DFT results

Crystal & System & Theory & Remark & Result \\
\hline
w-CoO(0001) with a bridging OH density of 5.7 × 10¹⁴ cm⁻² (Co native oxide model) & reaction O-H* + SiMe2(NMe2)2 → O-SiMe2(NMe2)* + HNMe2 (SiMe2(NMe2)2 = bis(dimethylamino)dimethylsilane), in-plane cell area 1.40 nm² & optB88-vdW//r2SCAN+rVV10 & r2SCAN+rVV10 missed its lab check on barriers; a lower path may exist; includes a rearrangement of the surface; this method nearly closes the oxide's gap & activation barrier (from the adsorbed state) 0.80 eV \\
bare Ru(0001) & reaction [C5H14NSi]* + HfCp(NMe2)3 → NMe2* + [C5H14NSi]Hf(C5H5)(NMe2)2* (HfCp(NMe2)3 = (cyclopentadienyl)tris(dimethylamido)hafnium) at a full inhibitor layer of (dimethylamino)trimethylsilane (bound by SiMe3(NMe2) → SiC5H14N* + ½ H2; 1.9 per nm²), 1.57 nm² cell & r2SCAN+rVV10 & not checked against measurements; from a constrained structure, not a true saddle & activation barrier (from the adsorbed state) 3.18 eV \\
alpha-cristobalite SiO$_{2}$(101) with 4.9 surface OCH$_{3}$ sites/nm² & reaction OMe* + MoOCl4 → Cl* + MoOCl3(OMe), in-plane cell area 1.63 nm² & rev-vdW-DF2//r2SCAN+rVV10 & r2SCAN+rVV10 missed its lab check on barriers & activation barrier (from the adsorbed state) 1.26 eV; transition-state energy (relative to the separated reactants) 0.75 eV \\
Si(110), with one H on each top Si atom & reaction Si-H* + Ge2H6 → Si-GeH3* + GeH4, 1.25 nm² cell & HSE06-D3(BJ)//r2SCAN+rVV10 & r2SCAN+rVV10 missed its lab check on barriers; a lower path may exist & activation barrier (from the adsorbed state) 2.51 eV; transition-state energy (relative to the separated reactants) 2.14 eV \\
4H-SiC(0001), with one H on each top Si atom & reaction Si-H* + Hf(OtBu)4 → Si-OtBu* + HfH(OtBu)3 (Hf(OtBu)4 = tetrakis(tert-butoxo)hafnium), 1.56 nm² cell & rev-vdW-DF2//r2SCAN+rVV10 & r2SCAN+rVV10 missed its lab check on barriers; a lower path may exist; on the hexagonally stacked one of this polytype's two terraces & activation barrier (from the adsorbed state) 3.01 eV; transition-state energy (relative to the separated reactants) 2.35 eV \\
amorphous Si$_{3}$N$_{4}$, surface groups: 4.3 NH$_{2}$/nm² + 4.3 NH/nm² & reaction C4H11O3Si* + H2 → Si(nBu)(OH)3 + H* at a full inhibitor layer of butyltrihydroxysilane (bound by Si(nBu)(OH)3 + NH2* → SiC4H11O3* + NH3; 3.4 per nm²), in-plane cell area 1.16 nm² & optB88-vdW//r2SCAN+rVV10 & r2SCAN+rVV10 missed its lab check on layers' densities and losses; its edge-sharing tetrahedra may be unusually reactive; one patch of a glass that a learned potential made; the slab has a lower form & activation barrier (from the adsorbed state) 2.92 eV; transition-state energy (relative to the separated reactants) 2.85 eV; reaction energy (from the separated reactants to the adsorbed products) 1.26 eV; reaction energy (from the separated reactants to the separated products) 2.67 eV; desorption energy of the gaseous product 1.41 eV \\
bare TiN(100) & reaction C2H6ClSi* → CH3* + CH3ClSi* at a full inhibitor layer of dichlorodimethylsilane (bound by SiMe2Cl2 → SiC2H6Cl* + Cl*; 1.7 per nm²), 1.78 nm² cell & rev-vdW-DF2//r2SCAN+rVV10 & r2SCAN+rVV10 missed its lab check on layers' densities and losses & activation barrier 1.74 eV \\
amorphous HfO$_{2}$ with 6.7×10¹⁴ OH/cm² & reaction InCp → In* + C5H5* (InCp = (cyclopentadienyl)indium), in-plane cell area 1.19 nm² & optB88-vdW//r2SCAN+rVV10 & r2SCAN+rVV10 missed its lab check on barriers; one patch of a glass that a learned potential made & activation barrier (from the adsorbed state) 0.63 eV; transition-state energy (relative to the separated reactants) -0.31 eV \\